Calculated properties

- the first transition state in the aqueous cleavage of the Ti-O bond of Ti(OH)3-OTi(OH)3 (a cluster model of TiO2) by F⁻, no further explicit waters, etchant at 1 mol/L, a path on which the metal first binds the new group; at this point: Ti-F forms: B3LYP-D4/C-PCM distance between the central Ti and the leaving O 1.815 Å, abs(ν_imag) 112 cm⁻¹, Ti···F distance for the bond being formed 2.723 Å, ∠(incoming group···central atom–leaving group) 86 °
- 1st TS for Ti-O cleavage with HF2⁻(aq) as the etching species and the Ti(OH)3-OTi(OH)3 cluster standing in for TiO2, 4 further explicit waters, etchant at 1 mol/L, a path on which the metal first binds the new group; at this point: Ti-F forms: B3LYP-D4/C-PCM distance between the central Ti and the leaving O 1.809 Å, abs(ν_imag) 123 cm⁻¹, Ti···F distance for the bond being formed 2.729 Å, ∠(incoming group···central atom–leaving group) 81 °